DFT results

Formula; Symmetry; System; Functional; Remark; Result
TiAlO3; R-3; (11-20) surface, 7.4 Å film; PBE; -; surface energy σ 1.35 J m-2
CdZnPbO4; Pmma; -; HSE06; -; theoretical VBM–CBM gap 1.10 eV
(010)-oriented Ge3SSeTe surface; Cm; 6.0 Å film; r²SCAN; doubtful: it includes the strain energy of another functional's geometry; surface energy σ 0.30 J m-2
NbMoSSe3; P3m1; neutral Nb vacancy, 24-atom cell; LDA; doubtful: the average over energy may be far from the value at the Fermi level itself, and can even change the other way; density of states within about 0.4 eV of the Fermi energy 0.296 states/eV per atom